Calculated properties

formula  symmetry  system  functional  energy of formation [eV/atom]  experimental value
Sr2Pt2Sn  C2/c  -  r2SCAN meta-GGA  -0.96  -
RhNb9S20  P-1  -  r2SCAN+rVV10  -1.12  -
Cu2SiTe2S  Imm2  -  r2SCAN+rVV10  -0.17  -
TbAgAl2  Cmcm  -  r2SCAN meta-GGA  -0.44  -
Sr3CdO  Pm-3m  no spin  r2SCAN meta-GGA  -1.29  -
Sr6TaO8  Fm-3m  -  r2SCAN meta-GGA  -3.00  -
LuMn6Ge6  P6/mmm  -  r2SCAN meta-GGA  -0.28  -
Cs2SiS3  C2/m  -  r2SCAN+rVV10  -1.35  -
InSb3F18  P-3c1  -  r2SCAN meta-GGA  -2.50  -
GdPdCu4  F-43m  -  r2SCAN meta-GGA  -0.32  -
ScNbNi2Sn2  R3m  -  r2SCAN meta-GGA  -0.58  -
LiBa2Zn16  R3m  -  r2SCAN+rVV10  -0.16  -
Hf7Sn8GeO32  Fmmm  -  r2SCANh  -2.69  -
Pt4Cu3Sb  I4/mmm  -  r2SCAN meta-GGA  -0.23  -
Tl2Hg5Te8  I-4m2  -  r2SCAN+rVV10  -0.15  -
PrPdHg5  P4/mmm  -  r2SCAN meta-GGA  -0.37  -
Sr7MgTi12O32  Cm  -  HSEsol  -3.29  -
CdIn4Sb4Se  R3m  -  r2SCAN+rVV10  -0.29  -
D03 Fe3Si  -  -  OFR2  -0.29  formation enthalpy = -0.243 eV/atom (298 K)
Zr3Ru5Si2  P4/mbm  -  r2SCAN meta-GGA  -0.80  -
TmRu2Ge2  I4/mmm  -  r2SCAN meta-GGA  -0.69  -
Ca2Pd3Al  R-3m  -  r2SCAN meta-GGA  -0.82  -
Lu6In5AlO18  Cm  -  r2SCANh  -2.96  -
Zr3ZnN  Cmcm  -  r2SCAN meta-GGA  -1.02  -
PrRh2Zn9  I41/amd  -  r2SCAN+rVV10  -0.39  -
orthorhombic CaTiO3  -  -  r2SCAN meta-GGA  -3.45  formation enthalpy = -397.4 kcal/mol
huntite-type NdFe3(BO3)4  -  -  r2SCAN+U  -2.49  -
CdInAsS  R3m  -  HSE06+D3  -0.49  -
Li3Hg3Sn  Cmmm  -  r2SCAN+rVV10  -0.29  -
Nb3Sb2Te5  I-43m  -  r2SCAN meta-GGA  -0.47  -
Zn2Mo3O8  P63mc  -  HSE06 hybrid DFT  -1.84  -
Rh3Pb2Sb  Cmcm  -  r2SCAN meta-GGA  -0.30  -